According to r2SCAN+rVV10, one CH4 molecule in non-crystalline SiO2 of normal mass density from a bond-switching simulation (at one cell's bottleneck, in a ring of 7 Si and 7 O atoms, centred 2.23 Å from the nearest atom of the undisturbed glass, closest contact H to O 1.95 Å, at the transition state) (remark: the glass is a bond-switching model) has a 13th highest guest harmonic frequency in the frozen-host approximation of 290 cm^-1 and a 14th highest guest harmonic frequency in the frozen-host approximation of 270 cm^-1.